First-principles data

[r²SCAN molecular dynamics] hydroxylated monoclinic HfO2(001), with 7.6 bridging OH per nm², then modified (OH replaced by F: 0.9 per nm²), recoil ejection of HfF from the surface, outward-normal kick to the whole HfF group incl. shared ligands, 5 Hf-O and 1 F-Hf bonds to the surface, Hf 1.75 Å below the highest atom, 1.06 nm² cell, 0 K, one trajectory, 17.99 eV recoil, departing fragment = kicked atoms plus ligands that stayed on them, minus any that broke away (remark: may be off, as the trajectory didn't conserve energy well): surface-ward force on the departing fragment at 13.3 fs = 6.74 eV/Å, surface-ward force on the departing fragment at 26.8 fs = 5.49 eV/Å, surface-ward force on the departing fragment at 41.8 fs = 4.91 eV/Å, surface-ward force on the departing fragment at 58.3 fs = 4.45 eV/Å, surface-ward force on the departing fragment at 79.3 fs = 5.76 eV/Å, surface-ward force on the departing fragment at 104.8 fs = 1.60 eV/Å
[optB88-vdW//rev-vdW-DF2] Ir(cyclo[CCHCHCHCH]) adsorbed on Si-terminated IrSi(011) (axes b < a < c) precovered with 15.3 Si per nm², periodic surface cell of 1.57 square nanometres (remark: the same calculation in rev-vdW-DF2 missed its lab check on clean surfaces; an adsorbed state may be short-lived; the layer is metastable): formation energy relative to Ir(s), CH4(g) and H2(g) = 4.46 eV, adsorption energy penalty vs. the clean surface (positive = weaker binding) = -1.21 eV
[LAK on r²SCAN geometries] amorphous In-Zn oxide (In:Zn = 5:1), In atom (neighbours O at 2.15, 2.15, 2.18, 2.18 and 2.39 Å; H at 1.96 Å; nearest metal Zn at 2.87 Å; 1.96 Å from the defect) at an O vacancy holding one H (charge 0; as H on metal; the missing O was bonded to 4 In; nearest metals In at 1.8 Å, In at 2.4 Å, In at 2.7 Å, In at 2.7 Å and Zn at 3.4 Å) (remark: a learned potential made the glass; it may ionize in a larger cell; this form is never the stable one in HSE06): s-projected atomic spin population (PAW sphere) = 0.002 electrons, p-orbital spin population in the atom's PAW sphere = 0.004 electrons, spin-up minus spin-down d occupation in the atom's PAW sphere = 0.003 electrons
[optB88-vdW//rev-vdW-DF2] elementary step SiCl3OH* → SiCl3* + OH* over the Si termination of Mo3Si(110) in the presence of preadsorbed oxygen (11.8 atoms/nm²), periodic surface cell of 1.35 square nanometres (remark: the same calculation in rev-vdW-DF2 missed its lab check on clean surfaces' barriers; the layer has a lower arrangement that the search missed; the surface itself rearranges; only an estimate, as no saddle converged): Ea,app (from the gas-phase reactant) = 0.83 eV, transition-state energy relative to that on the clean surface, both referenced to the gas phase = 1.21 eV
[binary-encounter-Bethe (BEB) theory on G0W0 levels//ωB97X-D3(BJ)] gaseous PtOCl2, name: dichlorooxoplatinum (remark: not checked against measurements; a ground state's spin is unsure): maximum total ionisation cross section by electron impact = 13.7 Å², electron energy at the ionization cross section maximum = 77 eV
[r2SCAN] HZO (Pc), Ti-on-Hf substitution, total magnetic moment 0 μB for q = 0 and 1 μB for q = -1 (remark: the host also self-traps holes; such energies were too low in their lab check): vertical emission energy for recombination of a valence band hole with the defect in charge state -1 = 2.35 eV, Franck-Condon photoionization energy for hole release from charge 0 = 4.18 eV
[HSE06-D3(BJ)//r²SCAN+rVV10] β-ZrF4(100) carrying one extra ZrF4 formula unit, reaction Zr(HCOO)4* → Zr(HCOO)4(g) at the added Zr atom (originally bonded to 6 F), in-plane supercell area: 1.54 nm2 (remark: not checked against measurements): energy change on desorption of the etch product = 3.36 eV
[rev-vdW-DF2] Rh_Co defect 1.9 Å beneath the Co/Si-terminated (110) surface of CoSi2 (remark: this method missed its lab check on pure metals): incorporation energy of Rh in place of Co with respect to crystalline Rh and ferromagnetic crystalline Co = 0.12 eV, E_segr from a like site at 3.8 Å depth to this site (negative if exothermic) = 0.07 eV